As measured, PtS2 (P-3m1) has a band gap of 0.95 eV (layer-type structure). r²SCAN+D3(BJ) predicts that 1T-PtS2 [P-3m1] has a computed band gap of 0.77 eV.
DFT (PBEsol) predicts that the ZrTi3N2 (010) surface [Amm2] (film thickness 6.9 Å) has an E_vac − EF of 3.62 eV.